Relaxed structures from a DFT study of Pt on C's site in C (Fd-3m)

They can include metastable forms and reference structures, such as a clean host or a free molecule. Learned potentials proposed many of the starting structures, and made any amorphous part.

A periodic cell (C255Pt), relaxed in r2SCAN:
256
Lattice="-7.1195 7.1195 7.1195 7.1195 -7.1195 7.1195 7.1195 7.1195 -7.1195" pbc="T T T"
C 6.227 6.228 -6.222
C 7.11 5.343 -5.339
C 5.338 7.119 -5.335
C 9.739 4.486 -4.464
C 6.224 4.45 -4.449
C 4.45 6.23 -4.447
C 7.996 6.239 -4.448
C 4.449 9.788 -4.447
C 3.565 3.56 -3.557
C 5.338 5.34 -3.559
C 8.875 5.356 -3.565
C 3.563 7.124 -3.559
C 7.113 7.124 -3.559
C 2.683 2.672 -2.661
C 6.227 2.669 -2.67
C 4.452 4.45 -2.669
C 8.001 4.451 -2.673
C 2.681 6.239 -2.671
C 6.227 6.23 -2.671
C 4.449 8.012 -2.673
C 3.568 1.781 -1.774
C 7.115 1.778 -1.778
C 1.813 3.566 -1.755
C 5.341 3.557 -1.781
C 8.891 3.557 -1.781
C 3.567 5.343 -1.779
C 7.117 5.337 -1.783
C 5.339 7.119 -1.784
C 3.554 8.9 -1.789
C 10.645 1.767 -1.746
C 2.684 0.892 -0.878
C 6.228 0.889 -0.888
C 9.761 0.886 -0.863
C 4.455 2.67 -0.885
C 8.003 2.667 -0.887
C 6.229 4.444 -0.895
C 9.791 4.443 -0.892
C 2.687 4.455 -0.879
C 0.894 6.238 -0.884
C 4.45 6.228 -0.896
C 8.012 6.225 -0.896
C 2.657 8.012 -0.905
C 6.228 8.007 -0.898
C 4.44 9.792 -0.904
C 2.658 11.575 -0.908
C 0.969 2.665 -0.809
C 0.004 -0.001 0.014
C 3.564 0.003 0
C 7.115 -0.003 0.004
C 10.673 -0.005 0.013
C 1.826 1.783 0.047
C 5.342 1.779 0.004
C 8.885 1.777 0.013
C 0.023 3.566 0.034
C 3.572 3.561 0.012
C 7.118 3.557 0
C 10.68 3.557 0.008
C 1.785 5.343 0.007
C 5.342 5.33 -0.011
C 8.902 5.335 -0.003
C 3.554 7.118 -0.013
C 1.732 8.903 -0.046
C 5.331 8.897 -0.015
C 3.534 10.685 -0.033
C 1.773 12.462 -0.006
C 2.588 9.785 0.81
C 2.664 -0.882 0.885
C 9.784 -0.894 0.897
C 0.9 0.892 0.906
C 4.454 0.889 0.895
C 8.001 0.888 0.898
C 11.568 0.888 0.899
C -0.883 2.672 0.905
C 2.696 2.669 0.918
C 6.229 2.669 0.892
C 9.786 2.667 0.896
C 4.455 4.45 0.893
C 8.011 4.444 0.887
C 0.899 4.455 0.909
C -0.892 6.239 0.902
C 2.668 6.232 0.89
C 6.23 6.208 0.864
C 0.873 8.012 0.879
C 4.431 8.012 0.863
C 0.87 11.575 0.88
C 5.345 7.097 1.749
C 3.452 8.914 1.674
C 3.546 -1.766 1.768
C 10.679 -1.782 1.784
C 1.778 0.003 1.786
C 5.339 -0.003 1.782
C 8.895 -0.003 1.784
C 0.004 1.781 1.79
C 3.573 1.781 1.795
C 7.115 1.778 1.784
C 10.677 1.778 1.784
C -1.779 3.56 1.787
C 1.79 3.561 1.794
C 5.342 3.56 1.783
C 8.899 3.557 1.781
C -0.001 5.343 1.789
C 3.56 5.341 1.782
C 7.124 5.332 1.775
C -1.781 7.124 1.785
C 1.765 7.118 1.776
C -0.01 8.9 1.775
C 1.745 10.685 1.756
C 4.17 9.926 2.392
C 6.344 7.887 2.555
C 6.219 -2.679 2.68
C 9.795 -2.668 2.674
C 4.446 -0.891 2.667
C 8.009 -0.893 2.674
C -0.892 0.892 2.674
C 2.673 0.889 2.676
C 6.227 0.887 2.672
C 9.787 0.889 2.671
C 0.893 2.67 2.677
C 4.455 2.669 2.677
C 8.006 2.669 2.669
C -0.891 4.45 2.674
C 2.671 4.45 2.677
C 6.23 4.449 2.669
C -2.669 6.23 2.671
C 0.882 6.228 2.672
C 4.449 6.228 2.671
C -0.895 8.012 2.671
C 2.641 8.012 2.653
C -2.669 9.788 2.671
C 0.874 9.792 2.662
C 3.487 10.707 3.517
C 7.19 -3.532 3.604
C 5.338 -1.786 3.56
C 8.921 -1.763 3.566
C 3.56 -0.003 3.561
C 7.117 -0.003 3.559
C -1.781 1.781 3.56
C 1.782 1.779 3.564
C 5.338 1.779 3.56
C 8.895 1.779 3.557
C -0.002 3.557 3.563
C 3.561 3.56 3.564
C 7.116 3.56 3.557
C 10.679 3.557 3.558
C -1.781 5.339 3.56
C 1.767 5.33 3.563
C 5.338 5.339 3.56
C -3.556 7.119 3.56
C -0.006 7.119 3.561
C 3.527 7.097 3.566
C -1.781 8.9 3.56
C 1.763 8.897 3.553
C -0.007 10.679 3.558
C 4.458 -2.679 4.441
C 2.668 -0.893 4.447
C 0.89 0.889 4.449
C 4.45 0.887 4.449
C 8.004 0.889 4.445
C -0.892 2.669 4.448
C 6.222 2.669 4.444
C 9.784 2.67 4.443
C -2.671 4.45 4.446
C 8.006 4.45 4.444
C -4.444 6.228 4.448
C -0.893 6.23 4.449
C 6.227 6.228 4.449
C -2.667 8.012 4.449
C 2.646 9.787 4.441
C 8.057 -2.634 4.465
C 6.231 -0.891 4.453
C 2.671 2.669 4.451
C 0.883 4.444 4.451
C 4.447 4.449 4.452
C 2.642 6.208 4.452
C 0.88 8.007 4.45
C 4.333 7.887 4.566
C 6.507 -4.313 4.729
C 3.562 -1.79 5.337
C 1.782 -0.003 5.337
C 5.338 -0.003 5.339
C 8.899 0.003 5.335
C 0 1.778 5.337
C 3.562 1.778 5.337
C 7.104 1.781 5.325
C -1.783 3.56 5.334
C 1.778 3.557 5.34
C 5.335 3.56 5.338
C 8.887 3.561 5.327
C -3.561 5.343 5.331
C -0.005 5.337 5.339
C 3.553 5.332 5.345
C 7.116 5.341 5.338
C -5.327 7.118 5.345
C -1.781 7.124 5.335
C 1.766 7.114 5.345
C 7.225 -5.325 5.446
C 5.382 -3.532 5.412
C 7.131 -1.766 5.353
C 5.332 7.097 5.371
C 4.452 -0.893 6.231
C 2.676 0.888 6.223
C 6.223 0.889 6.226
C 0.891 2.667 6.225
C 4.448 2.669 6.228
C 7.981 2.669 6.202
C 2.666 4.444 6.233
C 6.222 4.45 6.228
C -0.894 4.451 6.223
C -6.231 6.232 6.23
C -2.67 6.239 6.218
C 0.882 6.225 6.234
C 6.246 -6.227 6.257
C 4.458 -4.452 6.252
C 6.243 -2.634 6.279
C 4.447 6.208 6.256
C 5.346 -5.342 7.136
C 5.344 -1.763 7.143
C 0.004 -0.005 7.107
C 3.562 -0.003 7.116
C 7.113 0.003 7.121
C 1.792 1.777 7.107
C 5.335 1.779 7.117
C -0.003 3.557 7.113
C 3.559 3.557 7.121
C 7.105 3.561 7.109
C 1.775 5.335 7.123
C 5.335 5.33 7.132
C -1.787 5.356 7.097
C 4.452 -2.668 8.017
C 2.676 -0.894 8.006
C 0.915 0.885 7.983
C 4.449 0.889 8.009
C -0.9 2.667 7.988
C 2.674 2.667 8.008
C 6.221 2.67 8.006
C 0.886 4.442 8.013
C 4.448 4.444 8.016
C -2.686 4.486 7.961
C -0.895 6.227 8.009
C -1.825 3.588 8.828
C 3.562 -1.782 8.901
C 1.791 -0.005 8.895
C 0.032 1.767 8.867
C 3.562 1.778 8.899
C 1.786 3.557 8.902
C 5.336 3.557 8.901
C -0.004 5.329 8.903
C 2.674 -2.676 9.789
C 0.915 -0.911 9.788
C 2.677 0.888 9.79
C 0.911 2.667 9.799
C 1.791 -1.79 10.677
C 0.03 -0.022 10.674
C 1.794 1.777 10.687
Pt -1.781 1.99 10.68
C 0.916 0.893 11.587

A periodic cell (C255Pt, charge -1, net moment 3 μB), relaxed in r2SCAN:
256
Lattice="-7.1195 7.1195 7.1195 7.1195 -7.1195 7.1195 7.1195 7.1195 -7.1195" pbc="T T T"
C 6.226 6.227 -6.224
C 7.113 5.344 -5.339
C 5.338 7.119 -5.337
C 6.227 4.449 -4.449
C 4.45 6.23 -4.447
C 3.562 3.56 -3.558
C 7.116 3.56 -3.561
C 5.339 5.339 -3.56
C 3.565 7.126 -3.558
C 2.676 2.672 -2.667
C 4.451 4.449 -2.671
C 8.004 4.452 -2.673
C 2.682 6.242 -2.67
C 6.228 6.23 -2.672
C 4.452 8.012 -2.671
C 3.562 1.781 -1.78
C 7.116 1.778 -1.78
C 1.799 3.57 -1.77
C 5.341 3.553 -1.786
C 8.895 3.558 -1.782
C 3.566 5.344 -1.78
C 7.119 5.335 -1.786
C 1.783 7.126 -1.78
C 5.34 7.119 -1.783
C 3.559 8.901 -1.783
C 10.631 1.754 -1.732
C 2.675 0.893 -0.887
C 6.227 0.891 -0.89
C 4.451 2.669 -0.89
C 8.004 2.666 -0.887
C 6.228 4.437 -0.902
C 2.68 4.455 -0.885
C 0.895 6.24 -0.885
C 4.452 6.227 -0.895
C 2.667 8.013 -0.895
C 9.746 0.887 -0.847
C 0.932 2.672 -0.847
C -0.003 0.002 0.004
C 3.56 0.006 -0.004
C 7.113 0 0.004
C 10.669 -0.01 0.019
C 1.802 1.785 0.023
C 5.339 1.78 0
C 8.876 1.775 0.023
C 0.01 3.57 0.019
C 3.566 3.559 0.004
C 7.119 3.553 -0.004
C 1.784 5.344 0.005
C 5.344 5.317 -0.022
C -0.001 7.126 0.004
C 3.561 7.121 -0.003
C 1.757 8.904 -0.022
C 6.232 6.186 0.847
C 2.626 9.792 0.847
C 2.664 -0.879 0.885
C 6.226 -0.885 0.888
C 9.784 -0.895 0.901
C 0.892 0.893 0.895
C 4.45 0.892 0.891
C 7.996 0.891 0.903
C 11.566 0.887 0.897
C -0.888 2.672 0.897
C 2.682 2.669 0.903
C 6.228 2.668 0.891
C 9.786 2.666 0.895
C 4.452 4.444 0.888
C 8.014 4.439 0.885
C 0.895 4.455 0.901
C -0.891 6.242 0.903
C 2.672 6.232 0.893
C 0.884 8.013 0.888
C 4.451 8.011 0.879
C 0.879 11.574 0.885
C 5.365 7.072 1.732
C 3.512 8.925 1.732
C 3.549 -1.761 1.77
C 7.117 -1.777 1.782
C 10.679 -1.784 1.786
C 1.775 0.006 1.78
C 5.338 0.003 1.78
C 8.895 0 1.786
C 0 1.781 1.783
C 3.565 1.781 1.786
C 7.113 1.778 1.786
C 10.679 1.778 1.783
C -1.779 3.56 1.783
C 1.783 3.559 1.786
C 5.34 3.557 1.78
C 8.903 3.553 1.78
C -0.001 5.344 1.786
C 3.561 5.336 1.782
C 7.129 5.32 1.77
C -1.779 7.126 1.786
C 1.776 7.121 1.782
C -0.003 8.901 1.78
C -1.782 10.673 1.786
C 1.76 10.689 1.77
C 6.228 -2.658 2.671
C 9.794 -2.667 2.673
C 2.626 -2.627 2.667
C 0.877 -0.877 2.671
C 4.447 -0.884 2.667
C 8.011 -0.885 2.673
C -0.893 0.892 2.672
C 2.67 0.892 2.671
C 6.227 0.891 2.672
C 9.789 0.891 2.672
C -2.668 2.667 2.672
C 0.889 2.669 2.672
C 4.452 2.668 2.672
C 8.008 2.668 2.671
C -0.891 4.449 2.672
C 2.667 4.444 2.673
C 6.232 4.443 2.667
C -2.668 6.23 2.671
C 0.884 6.227 2.673
C 4.451 6.218 2.671
C -0.892 8.012 2.672
C 2.658 8.011 2.671
C -2.669 9.787 2.672
C 0.883 9.792 2.667
C 3.512 -3.512 3.534
C 7.167 -3.512 3.586
C 1.757 -1.757 3.555
C 5.339 -1.773 3.56
C 8.921 -1.757 3.565
C -0.007 0.006 3.558
C 3.559 0.003 3.559
C 7.119 0.003 3.561
C -1.78 1.78 3.56
C 1.779 1.78 3.56
C 5.339 1.78 3.56
C 8.899 1.78 3.56
C -3.554 3.553 3.558
C -0.007 3.553 3.562
C 3.559 3.557 3.561
C 7.119 3.557 3.559
C -1.78 5.339 3.56
C 1.757 5.317 3.565
C 5.339 5.333 3.56
C -3.557 7.119 3.559
C -0.003 7.119 3.561
C 3.512 7.072 3.586
C -1.78 8.899 3.56
C 1.773 8.899 3.56
C 4.451 -2.658 4.448
C 2.667 -0.885 4.447
C 0.889 0.891 4.448
C 4.452 0.891 4.447
C 8.008 0.892 4.449
C -0.893 2.667 4.448
C 2.67 2.668 4.449
C 6.227 2.668 4.447
C 9.789 2.669 4.448
C -2.669 4.449 4.448
C 0.877 4.437 4.449
C 8.011 4.444 4.447
C -4.445 6.227 4.447
C -0.893 6.23 4.449
C 6.228 6.218 4.448
C -2.669 8.012 4.447
C -0.892 9.787 4.447
C 2.658 9.788 4.448
C 8.052 -2.627 4.453
C 6.232 -0.884 4.452
C 4.447 4.443 4.452
C 2.626 6.186 4.453
C 0.883 8.007 4.452
C 6.424 -4.254 4.645
C 4.254 7.814 4.645
C 3.561 -1.777 5.338
C 7.129 -1.761 5.35
C 1.783 0 5.334
C 5.34 0.003 5.34
C 0 1.778 5.337
C 3.565 1.778 5.334
C 7.113 1.781 5.334
C -1.782 3.56 5.337
C 1.775 3.553 5.339
C 5.338 3.557 5.34
C 8.895 3.559 5.334
C -3.56 5.344 5.334
C -0.007 5.335 5.339
C 3.549 5.32 5.35
C 7.117 5.336 5.338
C -5.337 7.121 5.338
C -1.782 7.126 5.334
C 1.76 7.109 5.35
C 7.167 -5.314 5.387
C 5.365 -3.512 5.387
C 5.313 7.072 5.387
C 6.228 -6.228 6.241
C 4.451 -4.451 6.241
C 2.672 -2.673 6.227
C 0.895 -0.895 6.219
C 4.452 -0.885 6.232
C -0.888 0.887 6.223
C 2.682 0.891 6.217
C 6.228 0.892 6.229
C -2.673 2.672 6.223
C 0.892 2.666 6.224
C 4.45 2.668 6.229
C 7.996 2.669 6.217
C 2.664 4.439 6.235
C 6.226 4.444 6.232
C -4.455 4.455 6.219
C -0.894 4.452 6.224
C -2.669 6.242 6.217
C 0.879 6.224 6.235
C 6.232 -2.627 6.273
C 4.446 6.186 6.273
C 5.339 -5.34 7.126
C 3.561 -3.562 7.123
C 1.784 -1.785 7.115
C 5.344 -1.757 7.142
C 0.01 -0.01 7.1
C 3.566 0 7.116
C -1.78 1.78 7.113
C 1.802 1.775 7.097
C 5.339 1.78 7.12
C -3.57 3.57 7.1
C -0.003 3.558 7.116
C 3.56 3.553 7.124
C 7.113 3.559 7.116
C -5.345 5.344 7.115
C 1.775 5.335 7.124
C 5.334 5.317 7.142
C -1.785 5.362 7.097
C 4.452 -2.667 8.015
C 2.68 -0.895 8.004
C 0.932 0.887 7.967
C 4.451 0.891 8.01
C -0.892 2.668 7.998
C 2.675 2.666 8.007
C 6.227 2.669 8.01
C 0.887 4.447 8.012
C 4.45 4.437 8.022
C -2.673 4.493 7.967
C 3.566 -1.784 8.9
C 1.799 -0.01 8.89
C 0.047 1.754 8.852
C 3.562 1.778 8.899
C -1.806 3.607 8.852
C 1.783 3.558 8.902
C -0.695 0.694 9.594
C -2.866 2.865 9.594
C 2.682 -2.683 9.79
C 0.932 -0.933 9.787
C 2.676 0.887 9.787
C 0.901 2.668 9.791
C 1.802 -1.803 10.674
C 0.047 -0.048 10.654
Pt -1.78 1.78 10.679
C 1.786 1.78 10.679
C 0.901 0.891 11.568
C 0.887 -0.887 13.346
